First-principles data

When the 119Sn Mössbauer spectrum of Sn3PdRh2La3 in P-62m, #189 is calculated with r2SCAN, the isomer shift (IS) at the Sn site relative to CaSnO3 or SnO2 is 1.86 mm/s, the quadrupole splitting (QS) at the Sn site is -0.92 mm/s, the tin electric field gradient (V_zz) is 11.1 ×10²¹ V/m² and the asymmetry parameter of the electric field gradient at Sn is 0.22.
When the 119Sn Mössbauer spectrum of SnZnAu4 in P2/m, #10 is calculated with r2SCAN, the isomer shift (IS) at the Sn site relative to CaSnO3 or SnO2 is 2.45 mm/s, the quadrupole splitting (QS) at the Sn site is 0.82 mm/s, the tin electric field gradient (V_zz) is -9.88 ×10²¹ V/m² and the asymmetry parameter of the electric field gradient at Sn is 0.03.
When the 119Sn Mössbauer spectrum of SnIn4BiS8 in R3m, #160 is calculated with r2SCAN+rVV10, the isomer shift (IS) at the Sn site relative to CaSnO3 or SnO2 is 3.71 mm/s, the quadrupole splitting (QS) at the Sn site is 0.29 mm/s, the tin electric field gradient (V_zz) is -3.49 ×10²¹ V/m² and the asymmetry parameter of the electric field gradient at Sn is 0.00.
We ran r2SCAN on the 119Sn Mössbauer spectrum of BaPt2SnSb in P4/nmm and found that its isomer shift (IS) at the Sn site relative to CaSnO3 or SnO2 is 1.79 mm/s, its quadrupole splitting (QS) at the Sn site is 0.85 mm/s, its tin electric field gradient (V_zz) is -10.2 ×10²¹ V/m² and its asymmetry parameter of the electric field gradient at Sn is 0.00.
When the 119Sn Mössbauer spectrum of CaSnP2O8 in P-3, #147 is calculated with r2SCAN, the isomer shift (IS) at the Sn site relative to CaSnO3 or SnO2 is -0.18 mm/s, the quadrupole splitting (QS) at the Sn site is 0.43 mm/s, the tin electric field gradient (V_zz) is -5.18 ×10²¹ V/m² and the asymmetry parameter of the electric field gradient at Sn is 0.00.
When the 119Sn Mössbauer spectrum of Cs2SnI3Cl in Immm is calculated with r2SCAN+rVV10, the isomer shift (IS) at the Sn site relative to CaSnO3 or SnO2 is 4.02 mm/s, the quadrupole splitting (QS) at the Sn site is -0.37 mm/s, the tin electric field gradient (V_zz) is 4.06 ×10²¹ V/m² and the asymmetry parameter of the electric field gradient at Sn is 0.81.
When the 119Sn Mössbauer spectrum of SnLiF3 in R3m, #160 is calculated with r2SCAN, the isomer shift (IS) at the Sn site relative to CaSnO3 or SnO2 is 3.63 mm/s, the quadrupole splitting (QS) at the Sn site is 2.12 mm/s, the tin electric field gradient (V_zz) is -25.6 ×10²¹ V/m² and the asymmetry parameter of the electric field gradient at Sn is 0.00.
We ran r2SCAN on the 119Sn Mössbauer spectrum of SnAu2Ca3 in P4/mmm, #123 and found that its isomer shift (IS) at the Sn site relative to CaSnO3 or SnO2 is 2.22 mm/s, its quadrupole splitting (QS) at the Sn site is 1.40 mm/s, its tin electric field gradient (V_zz) is -16.9 ×10²¹ V/m² and its asymmetry parameter of the electric field gradient at Sn is 0.00.
We ran r2SCAN on the 119Sn Mössbauer spectrum of InSn4S5 in I4/m and found that its isomer shift (IS) at the Sn site relative to CaSnO3 or SnO2 is 3.80 mm/s, its quadrupole splitting (QS) at the Sn site is 0.20 mm/s, its tin electric field gradient (V_zz) is -2.15 ×10²¹ V/m² and its asymmetry parameter of the electric field gradient at Sn is 0.85.
We ran r2SCAN+rVV10 on the 119Sn Mössbauer spectrum of SnBa2S4 in Ama2, #40 and found that its isomer shift (IS) at the Sn site relative to CaSnO3 or SnO2 is 1.28 mm/s, its quadrupole splitting (QS) at the Sn site is -0.29 mm/s, its tin electric field gradient (V_zz) is 3.44 ×10²¹ V/m² and its asymmetry parameter of the electric field gradient at Sn is 0.14.
When the 119Sn Mössbauer spectrum of SnZn2Cu6 in C2/m, #12 is calculated with r2SCAN, the isomer shift (IS) at the Sn site relative to CaSnO3 or SnO2 is 1.70 mm/s, the quadrupole splitting (QS) at the Sn site is 0.62 mm/s, the tin electric field gradient (V_zz) is -7.35 ×10²¹ V/m² and the asymmetry parameter of the electric field gradient at Sn is 0.29.
We ran r2SCAN+rVV10 on the 119Sn Mössbauer spectrum of SnTiTe6 in C2/m, #12 and found that its isomer shift (IS) at the Sn site relative to CaSnO3 or SnO2 is 2.62 mm/s, its quadrupole splitting (QS) at the Sn site is 1.42 mm/s, its tin electric field gradient (V_zz) is -17.0 ×10²¹ V/m² and its asymmetry parameter of the electric field gradient at Sn is 0.19.